Simulation summary

Formula, System, Theory, Remark, Mean Br-W ICOHP for added bromine bonded to 3 W [eV], "⟨ICOBI⟩(Br–W), added Br, CN_W = 3"
"initially bare W(110), after adsorbing 7.1 Br per nm²", 0.85 nm² cell, r2SCAN+rVV10, from a provisional projection, -1.89, 0.30